Simulation summary

## HfAgCuIn in F-43m, (110) surface, 13.8 Å film
DFT-LDA results
remark: doubtful: the cells may differ in a second way, such as a distortion that only some of them made, so their differences needn't come from the stated change
mean density of states in a window of roughly ±0.2 eV centred on EF: 0.448 states/eV per atom

## TiRh2, (010) film, about 8 Å thick
GGA-PBEsol results
mean density of states in a window of roughly ±0.2 eV centred on EF: 0.804 states/eV per atom

## monoclinic Pd5Sn(100) surface in C2/m, 16.5 Å film
r2SCAN+SOC results
mean density of states in a window of roughly ±0.2 eV centred on EF: 0.679 states/eV per atom

## Pd8ZnIn2 in C2/m, (110) surface, 3.9 Å film
HSE results
mean density of states in a window of roughly ±0.2 eV centred on EF: 0.363 states/eV per atom

## tetragonal HfPd2Ag(110) surface in P4/mmm, 4.8 Å film
GGA-PBEsol results
mean density of states in a window of roughly ±0.2 eV centred on EF: 0.477 states/eV per atom

## tetragonal SrCo2Sb2(101) surface in I4/mmm, 12.0 Å film
BEEF-vdW results
mean density of states in a window of roughly ±0.2 eV centred on EF: 0.935 states/eV per atom
electron spin polarization in an energy window around EF: -31.20 %
maximum local spin moment: 1.209 Bohr magnetons

## orthorhombic RuIr5(100) surface in Cmmm, 5.7 Å film
rMS-RPBEl results
mean density of states in a window of roughly ±0.2 eV centred on EF: 1.158 states/eV per atom

## Fe5Co3 in I4/mmm, (100) surface, 9.9 Å film
GGA-PBEsol results
mean density of states in a window of roughly ±0.2 eV centred on EF: 0.683 states/eV per atom
maximum local spin moment: 2.838 Bohr magnetons